Simulation summary

r²SCAN+U gives Ag2Mn3(P2O7)2 (P-1, triclinic) an electron effective mass m* of 0.87 m_e.
r²SCAN+rVV10 predicts that Cm2PoS2 (P-3m1, trigonal) has a S 3p-band center vs. VBM (occupied states) of -2.75 eV.
r²SCAN gives KH4F5 (I41/a, tetragonal) an electron effective mass m* of 0.64 m_e.
r²SCAN+rVV10 gives C18H15BrNO3P (P-1) a calculated E_g^dir of 3.96 eV.
r²SCAN predicts that Mg5Rh4In (P4/mmm, tetragonal) has an ε_1 at 633 nm of -10 and an imaginary dielectric function ε_2(633 nm) of 15.
r²SCAN gives Cu6Ga6Sn (Immm, orthorhombic) a principal EFG component V_zz at the Sn site of -2.22 ×10²¹ V/m² and a Sn quadrupolar asymmetry parameter η_Q of 0.66.
r²SCAN predicts that CaMg15 (P-6m2, hexagonal) has an elastic modulus c11 of 61.5 GPa, an elastic modulus c12 of 32.3 GPa, an elastic modulus c13 of 17.0 GPa, an elastic modulus c33 of 76.9 GPa and an elastic modulus c44 of 18.8 GPa.
r²SCAN gives K2YScS4 (P2/m, monoclinic) a potassium 3p occupation number per atom of 6.0, a K 3p-band center vs. VBM (occupied states) of -13.02 eV, an yttrium 4d occupation number per atom of 1.8, a scandium 3d occupation number per atom of 1.5, a sulfur 3p occupation number per atom of 5.0 and a S 3p-band center vs. VBM (occupied states) of -1.62 eV.
r²SCAN predicts that MgHfNiCu (F-43m, cubic) has a hafnium 5d occupation number per atom of 3.5, a mean energy of the filled hafnium 5d states measured from the Fermi level of -2.36 eV, a nickel 3d occupation number per atom of 8.9, a mean energy of the filled nickel 3d states measured from the Fermi level of -1.94 eV, a copper 3d occupation number per atom of 9.7 and a mean energy of the filled copper 3d states measured from the Fermi level of -3.57 eV.
r²SCAN gives Pd7Te3 (C2/m, monoclinic) an ω_p of 3.82 eV, a Fermi velocity v_F (rms) of 4.16 ×10⁵ m/s, a product of electrical resistivity ρ and carrier mean free path λ of 14.7 ×10⁻¹⁶ Ω m², a minimum plasma frequency of 3.05 eV, a largest principal value of ω_p of 4.35 eV and a resistivity × MFP along the best axis of 11.7 ×10⁻¹⁶ Ω m².
r²SCAN predicts that BaSrAuGe2Si (Fmmm) has an E_f of -0.69 eV atom⁻¹.
r²SCAN+rVV10 predicts that MgAl2Te3Se (P1, triclinic) has a bulk modulus B_0 of 34 GPa.
r²SCAN gives Co2Ni6Cu3 (R-3m) a saturation magnetization of 0.71 T and a spin polarization at E_F of -58 %.
r²SCAN+rVV10 predicts that Pu2BrCl4 (R-3m, rhombohedral) has a calculated insulating-spin bandgap of 5.20 eV.
r²SCAN gives CuAu (Imma, orthorhombic) an ε_1 at 633 nm of -9.8 and an imaginary dielectric function ε_2(633 nm) of 7.9.
r²SCAN predicts that CaCuGe (P63/mmc, hexagonal) has an interband contribution to ε_2 at 3 eV of 4.5 and an interband contribution to ε_2 at 5 eV of 5.9.
r²SCAN predicts that Zr2Rh4In3 (C2/m, monoclinic) has a density of states at the Fermi level of 0.30 per eV per atom.
r²SCAN gives Sr3Ag4Ga4 (Immm) a ⟨V_Bader⟩(Sr) of 20.4 Å^3, a ⟨V_Bader⟩(Ag) of 26.8 Å^3 and a ⟨V_Bader⟩(Ga) of 24.7 Å^3.
r²SCAN shifted to the HSE06 gap gives Na4Ga3Si3O12Br sodalite a direct absorption onset at α = 10 μm⁻¹ of 6.86 eV, a linear absorption coefficient (direct transitions, 589 nm) of 0.00 per μm and a η_max of an ideal 0.5 μm thick solar cell (direct transitions only) of 0.0 %.
r²SCAN gives BaAu3Al2 (Cmcm, orthorhombic) a V/N of 21.7 Å^3/atom.
r²SCAN predicts that CoNiZnAl (P4mm, tetragonal) has an interband contribution to ε_2 at 0.5 eV of 44, an interband contribution to ε_2 at 0.75 eV of 29, an interband contribution to ε_2 at 1 eV of 34, an interband contribution to ε_2 at 1.25 eV of 30, an interband contribution to ε_2 at 1.5 eV of 26 and an interband contribution to ε_2 at 2 eV of 16.
r²SCAN predicts that Ba2RhSbO6 (Fm-3m, cubic) has an E_f of -2.08 eV atom⁻¹.
r²SCAN+rVV10 gives ordered Rb1.5Na0.5NpTe3 (C2/m, monoclinic) a hole effective mass m_h* at 8° from the (100) normal of 6.8 m_e, an effective mass of holes at 8° to the c-axis of 9.1 m_e and a hole mass along the b-axis of 10 m_e.
r²SCAN+rVV10 predicts that PbYCuTe3 (Cmcm, orthorhombic) has an electron effective mass along the b axis of 0.35 m_e, an electron effective mass m_e* along the a direction of 0.40 m_e and an electron effective mass along the c axis of 0.55 m_e.
r²SCAN+U gives MgTi2O4 (Imma, orthorhombic) an electron effective mass along the c axis of 5.0 m_e, an electron effective mass along the b axis of 5.2 m_e and an electron effective mass m_e* along the a direction of 10 m_e.
r²SCAN+U gives Ca2ZrVO6 (P21/c, monoclinic) a principal EFG component V_zz at the Ca site of -2.40 ×10²¹ V/m², a Ca quadrupolar asymmetry parameter η_Q of 0.21, a modulus of the calcium nuclear quadrupole coupling e²Qq/h of 2.37 MHz, a maximum calcium nuclear quadrupole resonance (NQR) frequency of 0.506 MHz, a principal EFG component V_zz at the Zr site of 6.30 ×10²¹ V/m² and a Zr quadrupolar asymmetry parameter η_Q of 0.23.
r²SCAN predicts that Ba4SnBi (I41/amd, tetragonal) has a net μ_spin (SOC) of 0.98 μB per formula unit.
r²SCAN shifted to the HSE06 gap predicts that Ge3Ir2Te3 (R-3, rhombohedral) has a calculated excess of the optical onset over the energy gap of 0.09 eV, a direct absorption onset at α = 10 μm⁻¹ of 2.28 eV, a linear absorption coefficient (direct transitions, 589 nm) of 4.9 per μm and a η_max of an ideal 0.5 μm thick solar cell (direct transitions only) of 29.5 %.
r²SCAN gives Pd5PbSb (P4/mmm) an absorption cross section per unit volume of a small sphere in water from 400 to 700 nm of 19 μm²/μm³ and an absorption cross section per unit volume of a small sphere in water from 700 to 1350 nm of 3.9 μm²/μm³.
r²SCAN gives Li4OsO5 (I4/m, tetragonal) an E_f of -1.82 eV atom⁻¹.
r²SCAN+rVV10 gives ordered Hg0.5Zn0.5Te (Pmn21, orthorhombic) a ⟨V_Bader⟩(Hg) of 28.8 Å^3, a ⟨V_Bader⟩(Zn) of 17.3 Å^3 and a ⟨V_Bader⟩(Te) of 39.4 Å^3.
r²SCAN+U predicts that SrW2O6 (C2/m) has a G of 39.6 GPa, an E of 105 GPa, a negative ratio of transverse to axial strain of 0.32, a mass per unit volume of 7.07 g cm⁻³, an inverse volume compressibility of 86.2 GPa and a universal anisotropy index A^U of 1.4.